First-principles data

compound & functional & activation barrier relative to the adsorbed reactant [eV] \\
\hline
reaction cyclo[C(C(C)(CH2))CCC(CH2)CHCH]* → cyclo[C(CH2)CCCCHCH]* + CH2CC* on Ru(10-15) & RPBE//rev-vdW-DF2 & 1.36 \\